Computed values

Crystal & Case & Theory & Remark & Result \\
\hline
reaction Rh(EtCp)* → Rh* + (EtCp)* on Rh(100) & - & harmonic transition-state theory on rev-vdW-DF2 & this method missed its lab check on barriers; DFT didn't follow the whole path & log₁₀ of the forward rate constant k$_f$ (s⁻¹) at 200 °C 2.5; log₁₀ of the forward rate constant k$_f$ (s⁻¹) at 300 °C 4.1; log₁₀ of the forward rate constant k$_f$ (s⁻¹) at 400 °C 5.3; log10(k$_{rev}$/s⁻¹) at 300 °C, per site at unit coverages 1.3 \\
reaction Ru(acac)2(CO)2* → Ru(acac)2(CO)* + CO* on Al-terminated RuAl(100) precovered with 1.9 CH3CH(CH2)CH3 per nm² & 1.61 nm² cell, acac: acetylacetonate & harmonic transition-state theory on rev-vdW-DF2 & this method missed its lab check on clean surfaces' barriers; may be too fast, as any rise to the separated fragments isn't counted & log₁₀ of the forward rate constant k$_f$ (s⁻¹) at 200 °C 1.9; log₁₀ of the forward rate constant k$_f$ (s⁻¹) at 300 °C 3.6; log₁₀ of the forward rate constant k$_f$ (s⁻¹) at 400 °C 4.8; decadic logarithm of the reactive sticking coefficient at 300 °C in the absence of blocking by the layer 0.0 \\
decomposition CHCHC* → CHC* + CH* on θ-CuAl$_2$(101) with Al/Cu termination & - & harmonic transition-state theory on RPBE//rev-vdW-DF2 & - & log₁₀ of the forward rate constant k$_f$ (s⁻¹) at 200 °C -2.8; log₁₀ of the forward rate constant k$_f$ (s⁻¹) at 300 °C 0.0; log₁₀ of the forward rate constant k$_f$ (s⁻¹) at 400 °C 1.9; log10(k$_{rev}$/s⁻¹) at 300 °C, per site at unit coverages 9.0 \\
the reaction Al(N(CH3)2)2(dmap)* → Al(N(CH3)2)(dmap)* + N(CH3)2* on Al-terminated NiAl(100) & dmap: 1-dimethylamino-2-propoxide & harmonic transition-state theory on optB88-vdW//rev-vdW-DF2 & the same calculation in rev-vdW-DF2 missed its lab check on barriers & log₁₀ of the forward rate constant k$_f$ (s⁻¹) at 200 °C 5.7; log₁₀ of the forward rate constant k$_f$ (s⁻¹) at 300 °C 6.8; log₁₀ of the forward rate constant k$_f$ (s⁻¹) at 400 °C 7.6; log10(k$_{rev}$/s⁻¹) at 300 °C, per site at unit coverages 3.8; log10 of the reactive sticking probability at 300 °C 0.0 \\
dissociation step SiH(CH$_3$)$_3$(ad) → SiH(CH$_3$)$_2$(ad) + CH$_3$(ad) on Ir(111) precovered with 7.8 × 10¹⁴ CH$_3$/cm² & surface cell area 1.03 nm² & harmonic transition-state theory on r2SCAN+rVV10//rev-vdW-DF2 & the same calculation in rev-vdW-DF2 missed its lab check on clean surfaces' barriers; only an estimate, as no saddle converged; may be too fast, as any rise to the separated fragments isn't counted & log₁₀ of the forward rate constant k$_f$ (s⁻¹) at 200 °C -18.6; log₁₀ of the forward rate constant k$_f$ (s⁻¹) at 300 °C -13.5; log₁₀ of the forward rate constant k$_f$ (s⁻¹) at 400 °C -9.8; decadic logarithm of the reactive sticking coefficient at 300 °C in the absence of blocking by the layer -26.0 \\
the reaction CH3CH2I* → C2H5* + I* on Mo(110) precovered with 5.3 Br per nm² & 1.12 nm² cell & harmonic transition-state theory on optB88-vdW//rev-vdW-DF2 & the same calculation in rev-vdW-DF2 missed its lab check on clean surfaces' barriers; the layer rearranges into a higher form than its reference, and a lower one may exist & log₁₀ of the forward rate constant k$_f$ (s⁻¹) at 200 °C 9.3; log₁₀ of the forward rate constant k$_f$ (s⁻¹) at 300 °C 10.0; log₁₀ of the forward rate constant k$_f$ (s⁻¹) at 400 °C 10.4; log10(k$_{rev}$/s⁻¹) at 300 °C, per site at unit coverages 0.0 \\
reaction Mo((CH3)3CN)2(N(CH3)2)2* → Mo(CH3C(CH2)(CH3)N)((CH3)3CN)(N(CH3)2)2* + H* on Si-terminated tetragonal MoSi2(112) precovered with 2.4 N(CH3)2 per nm² & surface cell area 1.65 nm² & harmonic transition-state theory on optB88-vdW//rev-vdW-DF2 & the same calculation in rev-vdW-DF2 missed its lab check on clean surfaces' barriers; the layer rearranges into a higher form than its reference, and a lower one may exist; may be too fast, as any rise to the separated fragments isn't counted & log₁₀ of the forward rate constant k$_f$ (s⁻¹) at 200 °C -6.3; log₁₀ of the forward rate constant k$_f$ (s⁻¹) at 300 °C -3.1; log₁₀ of the forward rate constant k$_f$ (s⁻¹) at 400 °C -0.9; decadic logarithm of the reactive sticking coefficient at 300 °C in the absence of blocking by the layer -6.3 \\
the reaction CH2CHCH2* → CH2CHCH* + H* on Co/Si-terminated CoSi2(110) & - & harmonic transition-state theory on optB88-vdW//rev-vdW-DF2 & the same calculation in rev-vdW-DF2 missed its lab check on barriers & log₁₀ of the forward rate constant k$_f$ (s⁻¹) at 200 °C 5.9; log₁₀ of the forward rate constant k$_f$ (s⁻¹) at 300 °C 7.0; log₁₀ of the forward rate constant k$_f$ (s⁻¹) at 400 °C 7.9; log10(k$_{rev}$/s⁻¹) at 300 °C, per site at unit coverages 5.0 \\
the reaction H2* + F* → HF* + H* on Hf/N-terminated HfN(100) & - & harmonic transition-state theory on rev-vdW-DF2 & this method missed its lab check on barriers; freeing the products takes more than this barrier; only an estimate, as no saddle converged; a reactant or product has no intact minimum & log10 k$_{fwd}$ (s⁻¹ per site, unit coverages) at 200 °C -5.2; log10 k$_{fwd}$ (s⁻¹ per site, unit coverages) at 300 °C -2.3; log10 k$_{fwd}$ (s⁻¹ per site, unit coverages) at 400 °C -0.3 \\
the reaction Al(N(CH3)2)3I* → Al(N(CH3)2)3* + I* on Al-terminated D023-ZrAl3(110) & - & harmonic transition-state theory on r2SCAN+rVV10//rev-vdW-DF2 & the same calculation in rev-vdW-DF2 missed its lab check on barriers & log₁₀ of the forward rate constant k$_f$ (s⁻¹) at 200 °C 6.5; log₁₀ of the forward rate constant k$_f$ (s⁻¹) at 300 °C 7.6; log₁₀ of the forward rate constant k$_f$ (s⁻¹) at 400 °C 8.3; log10(k$_{rev}$/s⁻¹) at 300 °C, per site at unit coverages 1.1 \\
elementary step CH$_2$CHCH* → CH$_2$CH* + CH* on TiN(100) with mixed N/Ti termination & - & harmonic transition-state theory on r2SCAN+rVV10//rev-vdW-DF2 & the same calculation in rev-vdW-DF2 missed its lab check on barriers & log₁₀ of the forward rate constant k$_f$ (s⁻¹) at 200 °C -7.9; log₁₀ of the forward rate constant k$_f$ (s⁻¹) at 300 °C -4.3; log₁₀ of the forward rate constant k$_f$ (s⁻¹) at 400 °C -1.8; log10(k$_{rev}$/s⁻¹) at 300 °C, per site at unit coverages 5.9 \\
reaction TiCpCl3* + SiCl3* → TiCpCl2* + SiCl4* on Si/Ti-terminated C54-TiSi2(131) (axes a < b < c) & - & harmonic transition-state theory on RPBE//rev-vdW-DF2 & only an estimate, as no saddle converged & log10 k$_{fwd}$ (s⁻¹ per site, unit coverages) at 200 °C 3.9; log10 k$_{fwd}$ (s⁻¹ per site, unit coverages) at 300 °C 5.4; log10 k$_{fwd}$ (s⁻¹ per site, unit coverages) at 400 °C 6.4; log10(k$_{rev}$/s⁻¹) at 300 °C, per site at unit coverages 9.7 \\
bond scission in SiCl$_2$OCH$_3$* yielding SiClOCH$_3$* + Cl* on Si-terminated HfSi(210) (axes chosen so that b < c < a) & - & harmonic transition-state theory on optB88-vdW//rev-vdW-DF2 & the same calculation in rev-vdW-DF2 missed its lab check on barriers & log₁₀ of the forward rate constant k$_f$ (s⁻¹) at 200 °C 12.5; log₁₀ of the forward rate constant k$_f$ (s⁻¹) at 300 °C 12.6; log₁₀ of the forward rate constant k$_f$ (s⁻¹) at 400 °C 12.6; log10(k$_{rev}$/s⁻¹) at 300 °C, per site at unit coverages 10.5 \\
Ni(CH$_2$CHCH$_2$)* + H* → Ni* + CH$_3$CHCH$_2$* step on the Al-terminated (10$\bar{1}$1) facet of Ni$_2$Al$_3$ & - & harmonic transition-state theory on rev-vdW-DF2 & this method missed its lab check on barriers; the surface itself rearranges; the saddle is only one stage's, and another may be higher; DFT didn't follow the whole path & log10 k$_{fwd}$ (s⁻¹ per site, unit coverages) at 200 °C -2.6; log10 k$_{fwd}$ (s⁻¹ per site, unit coverages) at 300 °C 0.0; log10 k$_{fwd}$ (s⁻¹ per site, unit coverages) at 400 °C 1.8 \\
CH$_3$OH* → CH$_2$OH* + H* on Ru(0001) already carrying 5.9 × 10¹⁴ C$_2$H$_5$/cm² & surface cell area 1.02 nm² & harmonic transition-state theory on r2SCAN+rVV10//rev-vdW-DF2 & the same calculation in rev-vdW-DF2 missed its lab check on clean surfaces' barriers; the barrier may be too high, as the path starts above the reactants' lowest state & log₁₀ of the forward rate constant k$_f$ (s⁻¹) at 200 °C 0.8; log₁₀ of the forward rate constant k$_f$ (s⁻¹) at 300 °C 2.7; log₁₀ of the forward rate constant k$_f$ (s⁻¹) at 400 °C 4.0; log10(k$_{rev}$/s⁻¹) at 300 °C, per site at unit coverages 4.9; decadic logarithm of the reactive sticking coefficient at 300 °C in the absence of blocking by the layer -9.6 \\
elementary step Si$_3$H$_8$* ⟶ SiH$_3$SiH$_2$* + SiH$_3$* on NiSi$_2$(111) (Si termination) precovered with 1.7 PF$_3$/nm² & surface cell area 1.15 nm² & harmonic transition-state theory on r2SCAN+rVV10//rev-vdW-DF2 & the same calculation in rev-vdW-DF2 missed its lab check on clean surfaces' barriers; only an estimate, as no saddle converged & log₁₀ of the forward rate constant k$_f$ (s⁻¹) at 200 °C 3.4; log₁₀ of the forward rate constant k$_f$ (s⁻¹) at 300 °C 4.9; log₁₀ of the forward rate constant k$_f$ (s⁻¹) at 400 °C 5.9 \\